[PET-OMat-S (machine-learned potential)] ordered Al0.5In0.5 (P4/mmm), ε = +4.5% along [001], all other strain components zero (remark: doubtful: it relaxed to a cell whose proportions differ from the given one's by over 8%): energy relative to the unstrained cell = 6.625 meV/atom, uniaxial stress, positive in tension = 2.033 GPa
[PET-MAD-S 1.6+D3(BJ) (machine-learned potential)] YPtBi (F-43m), -2% uniaxial strain along [111]: energy relative to the unstrained cell = 3.144 meV/atom, uniaxial stress, positive in tension = -2.050 GPa
[PBE] PbI2, ultrathin sheet, -1% equibiaxial in-plane strain: energy relative to the unstrained cell = 0.778 meV/atom, mean in-plane stress, positive in tension = -0.187 N/m
[SevenNet-0 (machine-learned potential)] ordered Sc0.8In0.2N (R-3m), (0001) in-plane biaxial strain of +0.8%: energy relative to the unstrained cell = 1.674 meV/atom, mean in-plane stress, positive in tension = 2.864 GPa
[PBE] ordered W0.5Mo0.5 (Cmmm), biaxially strained by +2% in the (001) plane, cell otherwise fixed: energy relative to the unstrained cell = 23.96 meV/atom, mean in-plane stress, positive in tension = 11.55 GPa
[PBE+D3(BJ)] WMoS2Se2 (P-6m2), (0001) in-plane biaxial strain of +2%: energy relative to the unstrained cell = 11.31 meV/atom, mean in-plane stress, positive in tension = 4.840 GPa
[PBEsol] BN, sheet, +1.5% biaxial strain in its plane: energy relative to the unstrained cell = 12.97 meV/atom, mean in-plane stress, positive in tension = 5.027 N/m
[PBE+D3(BJ)] HfPtS4 (P2/m), (100) in-plane biaxial strain of -1%: energy relative to the unstrained cell = 2.006 meV/atom, mean in-plane stress, positive in tension = -1.511 GPa
[SevenNet-0 (machine-learned potential)] Sr2CaO3 (P-3m1), biaxially strained by +2.4% in the (0001) plane, cell otherwise fixed: energy relative to the unstrained cell = 11.91 meV/atom, mean in-plane stress, positive in tension = 4.636 GPa
[MS2] WTiO4 (Cmmm), +2.25% axial strain in the [001] direction (remark: doubtful: it includes the strain energy of another functional's geometry): energy relative to the unstrained cell = 0.397 meV/atom
[EAM (force field)] hcp Co (P63/mmc), (0001) in-plane biaxial strain of +3.6%: energy relative to the unstrained cell = 28.50 meV/atom, mean in-plane stress, positive in tension = 10.34 GPa
[PBE+D3(BJ)] LiF2H (R-3m), (0001) in-plane biaxial strain of -2%: energy relative to the unstrained cell = 1.975 meV/atom, mean in-plane stress, positive in tension = -1.908 GPa